Q: What does DFT (PBEsol) give for Mn3Pt [P-4m2] (+1.6% uniaxial strain along [100], other dimensions held)?
A: The mean distance to the nearest neighbour is 2.570 Å, the shortest distance from Pt to its first shell of neighbours is 2.573 Å and the longest distance from Pt to its first shell of neighbours is 2.699 Å.

Task: estimate the DFT (r2SCAN) result for WAs [Pnma] (+3% biaxial strain in the (001) plane, other dimensions held).
Answer: mean distance to the nearest neighbour 2.572 Å, shortest distance from W to its first shell of neighbours 2.572 Å and longest distance from W to its first shell of neighbours 2.791 Å

Task: estimate the DFT (r2SCAN) result for Na2HPSe4 [P1] (on the lattice of Cu2HPSe4).
Answer: mean distance to the nearest neighbour 2.085 Å and mean distance from the Na site to its 4 nearest neighbours 2.695 Å

Q: What does hybrid DFT (HSE06) give for BaTa2S6 [C2/m] (+2% biaxial strain in the (100) plane, other dimensions held)?
A: The mean distance to the nearest neighbour is 2.422 Å, the shortest distance from Ta to its first shell of neighbours is 2.262 Å and the longest distance from Ta to its first shell of neighbours is 2.691 Å.

Q: What does DFT (r2SCAN) give for Hf3ZrO8 [I-42m] (+2% biaxial strain in the (001) plane, other dimensions held)?
A: The mean distance to the nearest neighbour is 2.078 Å, the shortest distance from Zr to its first shell of neighbours is 2.092 Å and the longest distance from Zr to its first shell of neighbours is 2.092 Å.

Task: estimate the DFT (r2SCAN) result for BaAlAsPO8 [P3m1] (+5.4% shear strain between [1-100] and [0001]).
Answer: mean distance to the nearest neighbour 1.723 Å, shortest distance from As to its first shell of neighbours 1.660 Å and longest distance from As to its first shell of neighbours 1.676 Å

Task: estimate the DFT (r2SCAN) result for VAu4 [C2/m] (+2.4% shear strain between [010] and [100]).
Answer: mean distance to the nearest neighbour 2.810 Å, shortest distance from Au to its first shell of neighbours 2.809 Å and longest distance from Au to its first shell of neighbours 3.021 Å

Task: estimate the r²SCAN+rVV10 result for ScBN2 [P3m1] (on the lattice of AlBN2).
Answer: mean distance to the nearest neighbour 1.780 Å and mean distance from the Sc site to its 3 nearest neighbours 1.907 Å

Task: estimate the DFT (PBEsol) result for Ru2Ir3Co [Amm2] (+2% uniaxial strain along [100], other dimensions held).
Answer: mean distance to the nearest neighbour 2.624 Å, shortest distance from Ir to its first shell of neighbours 2.590 Å and longest distance from Ir to its first shell of neighbours 2.751 Å

Q: What does DFT (r2SCAN) give for rutile-type ruthenium dioxide (+1% biaxial strain in the (110) plane, other dimensions held)?
A: The mean distance to the nearest neighbour is 1.948 Å, the shortest distance from Ru to its first shell of neighbours is 1.940 Å and the longest distance from Ru to its first shell of neighbours is 2.005 Å.

Task: estimate the DFT (r2SCAN) result for Mg4Pt2Ag [R-3m] (-2.4% biaxial strain in the (0001) plane, other dimensions held).
Answer: mean distance to the nearest neighbour 2.639 Å, shortest distance from Mg to its first shell of neighbours 2.604 Å and longest distance from Mg to its first shell of neighbours 3.378 Å

Task: estimate the DFT (r2SCAN) result for MgZnSn [P63/mmc] (on the lattice of MgZnGe).
Answer: mean distance to the nearest neighbour 2.611 Å and mean distance from the Sn site to its 3 nearest neighbours 2.396 Å

Q: What does DFT (PBEsol) give for KGeVCl6 [C2] (spins up-down-up-down)?
A: The mean distance to the nearest neighbour is 2.475 Å.

Q: What does r²SCAN+rVV10 give for CuPbS3 [P21/m] (on the lattice of CuGeS3) (remark: doubtful: a control may not isolate what it is meant to, or may not be quite as described)?
A: The mean distance to the nearest neighbour is 2.313 Å and the mean distance from the Pb site to its 4 nearest neighbours is 2.997 Å.

Q: What does DFT (PBEsol) give for FeCoNi2 [Pmm2] (+1.5% shear strain between [001] and [100])?
A: The mean distance to the nearest neighbour is 2.436 Å, the shortest distance from Co to its first shell of neighbours is 2.427 Å and the longest distance from Co to its first shell of neighbours is 2.487 Å.

Task: estimate the hybrid DFT (HSE06) result for Zr4Pd4In2BiSb [I-4] (+1.5% biaxial strain in the (001) plane, other dimensions held).
Answer: mean distance to the nearest neighbour 2.759 Å, shortest distance from Bi to its first shell of neighbours 2.807 Å and longest distance from Bi to its first shell of neighbours 2.807 Å

Q: What does DFT (r2SCAN) give for Mo6AlSi [P4/mmm] (on the lattice of Fe6AlSi)?
A: The mean distance to the nearest neighbour is 2.547 Å and the mean distance from the Mo site to its 12 nearest neighbours is 2.555 Å.

Q: What does r²SCAN+D3(BJ) give for TaW3SSe7 [P3m1] (-1.5% uniaxial strain along [11-20], other dimensions held)?
A: The mean distance to the nearest neighbour is 2.517 Å, the shortest distance from Ta to its first shell of neighbours is 2.556 Å and the longest distance from Ta to its first shell of neighbours is 2.567 Å.

Q: What does DFT (r2SCAN) give for CaYZn2Ga4 [Amm2] (on the lattice of CaYAu2Ga4)?
A: The mean distance to the nearest neighbour is 2.717 Å and the mean distance from the Zn site to its 9 nearest neighbours is 2.843 Å.

Q: What does DFT (PBEsol) give for a freestanding sheet of GdI3 (gadolinium iodide)?
A: The mean distance to the nearest neighbour is 3.100 Å, the height between the outermost atoms is 4.715 Å, the lattice constant a is 4.160 Å, the lattice constant b is 9.746 Å and the mean distance from the Gd site to its 8 nearest neighbours is 3.176 Å.

Task: estimate the hybrid DFT (HSE06) result for AuCd2GaS4 [I-42m] (on the lattice of AgCd2GaS4).
Answer: mean distance to the nearest neighbour 2.396 Å and mean distance from the Au site to its 4 nearest neighbours 2.563 Å

Q: What does hybrid DFT (HSE06) give for MgLi2SiS4 [I-42m] (on the lattice of MgLi2SiSe4)?
A: The mean distance to the nearest neighbour is 2.328 Å and the mean distance from the S site to its 4 nearest neighbours is 2.488 Å.

Q: What does DFT (r2SCAN) give for BaRh3Zn2 [P6/mmm] (-3.6% biaxial strain in the (0001) plane, other dimensions held)?
A: The mean distance to the nearest neighbour is 2.624 Å, the shortest distance from Ba to its first shell of neighbours is 3.130 Å and the longest distance from Ba to its first shell of neighbours is 3.356 Å.

Task: estimate the DFT (PBEsol) result for Hf2Rh3 [Immm] (on the lattice of V2Rh3).
Answer: mean distance to the nearest neighbour 2.602 Å and mean distance from the Hf site to its 12 nearest neighbours 2.670 Å

Q: What does DFT (PBEsol) give for MnPt7 [I4/mmm] (+2.25% uniaxial strain along [001], other dimensions held) (remark: doubtful: the k-mesh, or the interpolation on it, may be too coarse)?
A: The mean distance to the nearest neighbour is 2.766 Å, the shortest distance from Mn to its first shell of neighbours is 2.766 Å and the longest distance from Mn to its first shell of neighbours is 2.783 Å.

Task: estimate the DFT (r2SCAN) result for moganite (SiO2) [C2/c] (+3% uniaxial strain along [100], other dimensions held).
Answer: mean distance to the nearest neighbour 1.612 Å, shortest distance from O to its first shell of neighbours 1.609 Å and longest distance from O to its first shell of neighbours 1.623 Å

Task: estimate the DFT (r2SCAN) result for Hf2VRu [P4/mmm] (on the lattice of Hf2TaRu).
Answer: mean distance to the nearest neighbour 2.857 Å and mean distance from the V site to its 14 nearest neighbours 3.111 Å

Task: estimate the DFT (r2SCAN) result for Pt (platinum) (-3.6% uniaxial strain along [001], other dimensions held).
Answer: mean distance to the nearest neighbour 2.739 Å, shortest distance from Pt to its first shell of neighbours 2.739 Å and longest distance from Pt to its first shell of neighbours 2.789 Å

Task: estimate the DFT (r2SCAN) result for TiV15 [Pm-3m] (on the lattice of TiNb15) (remark: doubtful).
Answer: mean distance to the nearest neighbour 2.832 Å and mean distance from the V site to its 8 nearest neighbours 2.854 Å

Q: What does DFT (r2SCAN) give for CaAgCl6 [R-3m] (on the lattice of BaAgCl6)?
A: The mean distance to the nearest neighbour is 2.539 Å and the mean distance from the Ca site to its 6 nearest neighbours is 2.953 Å.

Task: estimate the DFT (PBEsol) result for Eu2MgZnAl6 [C222] (+3% biaxial strain in the (100) plane, other dimensions held).
Answer: mean distance to the nearest neighbour 2.773 Å, shortest distance from Zn to its first shell of neighbours 2.638 Å and longest distance from Zn to its first shell of neighbours 2.638 Å

Task: estimate the DFT (r2SCAN) result for Au2HgSiS2Se2 [Fmm2] (on the lattice of Ag2HgSiS2Se2).
Answer: mean distance to the nearest neighbour 2.323 Å and mean distance from the Au site to its 4 nearest neighbours 2.581 Å